First-principles data

Task: estimate the r2SCAN+rVV10 result for P-3m1 La2O2S(0001) on Cmcm La3TaO7(110).
Answer: interfacial work of separation 1.03 J m-2, smallest cross-interface atomic separation 2.28 Å and potential step due to the interface dipole 1.37 eV

Q: What does r2SCAN+rVV10 give for Pm-3m TbMg(100) on Pnma GeSe(100), fit 3 (remark: this method failed a lab check: work of separation)?
A: The interfacial work of separation is 2.37 J m-2.

Q: What does r2SCAN+rVV10 give for rhombohedral Ga2O3 (0001)/trigonal SrGeTeO6 (0001)?
A: The interfacial work of separation is 1.10 J m-2, the smallest cross-interface atomic separation is 1.96 Å and the potential step due to the interface dipole is 2.45 eV.

Task: estimate the r2SCAN+rVV10 result for Pm-3n Nb3Ge(110) on F-43m TiNiSn(110) (remark: this method failed a lab check: work of separation).
Answer: interfacial work of separation 3.74 J m-2

Task: estimate the r2SCAN+rVV10 result for rhombohedral Tl2O (0001)/hexagonal MoTe2 (0001).
Answer: interfacial work of separation 0.381 J m-2, smallest cross-interface atomic separation 4.00 Å and potential step due to the interface dipole -0.158 eV

Task: estimate the r2SCAN+rVV10 result for cubic ZrIr3 (100)/TaN (10-10) (P-6m2).
Answer: interfacial work of separation 3.23 J m-2, smallest cross-interface atomic separation 2.05 Å and work function difference (ZrIr3 minus TaN) -0.730 eV

Task: estimate the r2SCAN+rVV10 result for cubic Si (100)/hexagonal Si3N4 (10-10), lattice match 2.
Answer: interfacial work of separation 2.69 J m-2, smallest cross-interface atomic separation 1.82 Å and potential step due to the interface dipole 0.0359 eV

Task: estimate the r2SCAN+rVV10 result for cubic Au (111)/orthorhombic As2O5 (101) (remark: this method failed a lab check: work of separation).
Answer: interfacial work of separation 0.725 J m-2

Task: estimate the r2SCAN+rVV10 result for hexagonal YCu5 (10-10)/cubic Cr (100).
Answer: interfacial work of separation 2.79 J m-2, smallest cross-interface atomic separation 2.40 Å and work function difference (YCu5 minus Cr) 0.542 eV

Q: What does r2SCAN+rVV10 give for tetragonal In (001)/orthorhombic NiB (010)?
A: The interfacial work of separation is 1.86 J m-2, the smallest cross-interface atomic separation is 2.53 Å and the work function difference (In minus NiB) is -1.13 eV.

Task: estimate the r2SCAN+rVV10 result for rhombohedral Cr2O3 (10-11)/cubic YN (100).
Answer: interfacial work of separation 1.88 J m-2, smallest cross-interface atomic separation 2.00 Å and potential step due to the interface dipole 2.09 eV

Q: What does r2SCAN+rVV10 give for orthorhombic K2Se3 (110)/cubic Cs2TeCl6 (111)?
A: The interfacial work of separation is 0.227 J m-2, the smallest cross-interface atomic separation is 3.23 Å and the potential step due to the interface dipole is 0.412 eV.

Task: estimate the r2SCAN+rVV10 result for monoclinic BiSe2 (10-1)/tetragonal Ga2Te5 (100).
Answer: interfacial work of separation 0.260 J m-2, smallest cross-interface atomic separation 2.57 Å and potential step due to the interface dipole 0.0866 eV

Q: What does r2SCAN+rVV10 give for cubic ZnTe (111)A/rhombohedral Bi2Te2Se (0001), lattice match 2?
A: The interfacial work of separation is 0.352 J m-2, the smallest cross-interface atomic separation is 2.98 Å and the potential step due to the interface dipole is 0.362 eV.

Task: estimate the r2SCAN+rVV10 result for cubic Na (110)/monoclinic Cu2SiSe3 (010) (remark: this method failed a lab check: work of separation).
Answer: interfacial work of separation 1.25 J m-2

Task: estimate the r2SCAN+rVV10 result for cubic Mg2GeO4 (111)/hexagonal ZnO (11-20).
Answer: interfacial work of separation 1.95 J m-2, smallest cross-interface atomic separation 1.89 Å and potential step due to the interface dipole 1.70 eV

Q: What does r2SCAN+rVV10 give for P-31c Ti3O(0001) on P63/mmc Ti3AlC2(0001)?
A: The interfacial work of separation is 4.35 J m-2, the smallest cross-interface atomic separation is 2.15 Å and the work function difference (Ti3O minus Ti3AlC2) is -0.807 eV.

Task: estimate the r2SCAN+rVV10 result for orthorhombic NiSi (011)/orthorhombic KAs (001) (remark: this method failed a lab check: work of separation).
Answer: interfacial work of separation 0.841 J m-2

Q: What does r2SCAN+rVV10 give for tetragonal TeO2 (101)/cubic RuSi (100)?
A: The interfacial work of separation is 1.68 J m-2, the smallest cross-interface atomic separation is 1.68 Å and the potential step due to the interface dipole is 0.830 eV.

Task: estimate the r2SCAN+rVV10 result for cubic TiRu (100)/cubic KCl (100) (remark: this method failed a lab check: work of separation).
Answer: interfacial work of separation 0.593 J m-2

Q: What does r2SCAN+rVV10 give for trigonal NiTe2 (0001)/tetragonal LaCuOS (001) (remark: this method failed a lab check: work of separation)?
A: The interfacial work of separation is 0.873 J m-2.

Q: What does r2SCAN+rVV10 give for hexagonal Dy (0001)/hexagonal Er (0001)?
A: The interfacial work of separation is 2.63 J m-2, the smallest cross-interface atomic separation is 3.48 Å and the work function difference (Dy minus Er) is 0.000539 eV.

Q: What does r2SCAN+rVV10 give for I-42m Zr3GeO8(103) on I-42d CuAlS2(101)?
A: The interfacial work of separation is 1.38 J m-2, the smallest cross-interface atomic separation is 1.75 Å and the potential step due to the interface dipole is -1.57 eV.

Q: What does r2SCAN+rVV10 give for cubic TiN (100)/tetragonal TiAlN2 (001) [rock salt (100)]?
A: The interfacial work of separation is 3.88 J m-2, the smallest cross-interface atomic separation is 2.07 Å and the work function difference (TiN minus TiAlN2) is 1.16 eV.